[MACE-MPA-0 (machine-learned potential)] BaPd4Ge4 (I4/m): lowest zone-center optical phonon frequency (negative if imaginary) = 30.87 cm-1
[PBEsol] CaY2Au2CuIn3 (Amm2): lowest zone-center optical phonon frequency (negative if imaginary) = 78.07 cm-1